Simulation summary

compound & method & remark & D(0 K) [eV] \\
\hline
removal of one neutral oxygen atom from gaseous SeO3⁻ to leave SeO2⁻ & ωB97M-V//ωB97X-D3(BJ) & not checked against measurements & 3.35 \\
removal of one neutral chlorine atom from gaseous TaCl4(OH)⁻ to leave TaCl3(OH)⁻ & ωB97M-V//ωB97X-D3(BJ) & not checked against measurements; far from the other functionals; spin-contaminated & 4.53 \\
gas-phase dissociation Hf(CH2tBu)Cl3⁺ (rearranged) → Hf(CH2tBu)Cl2⁺ (rearranged) + Cl & ωB97M-V//ωB97X-D3(BJ) & not checked against measurements & 2.73 \\
gas-phase dissociation Sn(tBu)(NMe2)⁻ → Sn(tBu) + NMe2⁻ & ωB97M-V//ωB97X-D3(BJ) & not checked against measurements & 2.80 \\
unimolecular decomposition TiF3(OH)⁻ → F⁻ + TiF2(OH) in vacuum & ωB97M-V//ωB97X-D3(BJ) & not checked against measurements & 3.62 \\
gas-phase dissociation InCl2(NHtBu)⁻ → InCl2⁻ + NHtBu & ωB97M-V//ωB97X-D3(BJ) & not checked against measurements & 1.21 \\
unimolecular decomposition GeF4⁻ → F⁻ + GeF3 in vacuum & ωB97M-V//ωB97X-D3(BJ) & not checked against measurements & 3.36 \\
fragmentation pathway [RhBr4]⁺ → RhBr3 + [Br]⁺ (gas phase) & ωB97M-V//ωB97X-D3(BJ) & not checked against measurements; a ground state's spin is unsure & 3.71 \\